Calculated properties

S2 Se8 Sn3 Ta2 (No. 156), neutral vacant Se site (Va<sub>Se</sub>) (site 6 of 8), relative to the pure elements, supercell of 45 atoms; rVV10; defect formation enthalpy ΔH<sub>f</sub> 0.93 eV
Ti3RhPt2 (P4/mmm), (101) surface, 10.9 Å film; PET-OMAD-S (machine-learned potential); γ<sub>surf</sub> 2.28 J/m²